When the Al impurity on the (100) surface of copper (Cu) (space group Fm$\bar{3}$m) (unreconstructed, with the step along [011], on the vicinal (9 -1 1) surface with terraces 11.4 Å wide, one Al per 7.6 Å of step) is calculated with GGA-PBEsol (remark: not checked against measurements; the binding is too near zero to tell its sign), the energy gain on moving from the preferred terrace site to the preferred step site (positive if more stable at the step) is 0.04 eV, the change in step formation energy per unit length when Al moves from a terrace site to a step site is -5 meV/Å, the log₁₀ of the step/terrace Boltzmann population ratio per site at 25 °C (lowest-energy site of each, dilute limit) is 0.6, the log₁₀ of the step/terrace Boltzmann population ratio per site at 200 °C (lowest-energy site of each, dilute limit) is 0.4 and the log₁₀ of the step/terrace Boltzmann population ratio per site at 400 °C (lowest-energy site of each, dilute limit) is 0.3.